Computed values

Within HSE06 on r2SCAN geometries, an O atom (bonded to 3 In and 1 Zn at 1.93 to 2.18 Å) in amorphous InGaZnO4 (defect-free, quenched sample 8) (remark: such values missed their lab check; a learned potential made the glass) is found to have a quadrupole coupling C_Q of ¹⁷O of 1.58 MHz.
h-BN-like AlN with 8.33% B substitution on the cation sublattice, layers constrained to be planar (clamped to the wurtzite phase's (0001) plane at -3% biaxial strain, one quasi-random Al44B4N48 cell) was studied in r2SCAN+rVV10 (remark: not checked against measurements), where its lattice constant a equals 2.969 Å and its lattice constant c equals 5.001 Å.
Within rev-vdW-DF2, transfer of C₂H₅ from adsorbed Al(C₂H₅) to the Al/Ni-terminated NiAl(110) surface, leaving Al* (remark: this method puts whole depositions too far uphill) is found to have a reaction energy (each species adsorbed separately) of 1.25 eV.
Hf(MeCp)2Me(OMe) adsorbed on TiN(111), with a full layer of O in the places of the next N (coverage 0.68 per nm², intact) was studied in rev-vdW-DF2 (remark: not checked against measurements; an idealized termination; a bond of the surface opens), where its adsorption energy (negative if bound) equals -1.49 eV.
acetylacetone (enol) adsorbed on hydroxylated bixbyite Y2O3(111), with 3.1 bridging OH per nm² (coverage 0.52 per nm², reacted: split into C5H7O2 (on Y) and H (on O), 1 O-H bond opened) was studied in RPBE-D3//r2SCAN+rVV10 (remark: not checked against measurements; other products may be lower), where its reactive adsorption energy from the gas (negative if exothermic) equals -2.11 eV.
Within LAK + Boltzmann transport with a constant mean free path, hexagonal LaIr₃B₂ in P6/mmm (r2SCAN structure) (remark: the same calculation in r2SCAN missed its lab check; so anisotropic that a polycrystal's value can lie far from the mean) is found to have an ordinary weak-field Hall coefficient at 295 K (negative if electron-like) (field along a) of 1.58 ×10⁻¹⁰ m³/C, an ordinary weak-field Hall coefficient at 295 K (negative if electron-like) (field along c) of 4.64 ×10⁻¹⁰ m³/C and an ordinary weak-field Hall coefficient at 295 K (negative if electron-like) (averaged over directions) of 2.60 ×10⁻¹⁰ m³/C.
Within r2SCAN+rVV10, the reaction Si-O + NH3 → Si-NH2 + H-O of one molecule with one Si-O bond in SiOₓ (amorphous, x = 1.75, cell formula Si₄₀O₇₀) (at one 1.63 Å bond picked for a low transition state, with the attacked Si bonded to 4 O, and the leaving O to 2 Si at an angle of 137° to the bond) (remark: this method missed its lab check on reaction energies; the glass is a bond-switching model) is found to have a free energy of reaction (each gas at 1 bar, 25 °C) of 0.53 eV, a free energy of reaction (each gas at 1 bar, 400 °C) of 1.13 eV and a free energy of reaction (each gas at 1 bar, 900 °C) of 1.87 eV.
Within transition-state theory on r2SCAN+rVV10, the reaction Si-H* + Hf(NEtMe)4 → Si-Hf(NEtMe)3* + HNEtMe (Hf(NEtMe)4 = tetrakis(ethylmethylamido)hafnium) on 2×1-reconstructed Si(100) with both atoms of each dimer terminated by one H apiece (1.18 nm² cell, gas at 10 Pa) (remark: this method missed its lab check on sticking probabilities; crowded by its periodic images) is found to have a Arrhenius activation energy of the reaction from the adsorbed state (250 °C) of 0.56 eV, a log10 of the prefactor of the reaction from the adsorbed state in s⁻¹ (250 °C) of 12.8, a log10 of the rate constant of the reaction from the adsorbed state in s⁻¹ (250 °C) of 7.4 and a log10 of the reaction probability per collision (250 °C) of -6.8.